Simulation summary

- BaFNaSe (space group P4/nmm, tetragonal): r²SCAN+rVV10 magnetization M 0.00 μ_B/atom
- CuZn2GaTe4 (space group I-4): HSE06 magnetization M 0.00 μ_B/atom
- Cs4Cu2PdS6 (space group P-1, triclinic): r²SCANh magnetization M 0.00 μ_B/atom
- Rh2Ag5AlSi2 (space group P4/mmm): r²SCAN magnetization M 0.00 μ_B/atom
- Ni2In-type Cu2In: r²SCAN+rVV10 magnetization M 0.00 μ_B/atom
- GeMg (space group P4/mmm, tetragonal): r²SCAN magnetization M 0.00 μ_B/atom
- CrCu2InSe4 (space group Pm, monoclinic): r²SCAN magnetization M 0.00 μ_B/atom
- Mg2Rh4SnTl (space group R-3m, rhombohedral): r²SCAN magnetization M 0.00 μ_B/atom
- LiAlSiO4 (space group I-4): HSE06 magnetization M 0.00 μ_B/atom
- O12WY6 (space group R-3, rhombohedral): r²SCAN+rVV10 magnetization M 0.00 μ_B/atom
- Ge2PbS3 (space group Cmc21, orthorhombic): vdW-DF3-opt2 magnetization M 0.00 μ_B/atom
- Ag5Pt4 (space group I4/mmm, tetragonal): r²SCAN magnetization M 0.00 μ_B/atom